Computed values

| formula | system | method | density of states within about 0.4 eV of the Fermi energy [states/eV per atom] |
|---|---|---|---|
| rocksalt YBi | neutral vacancy on the Y sublattice, 32-atom supercell | PBEsol | 0.295 |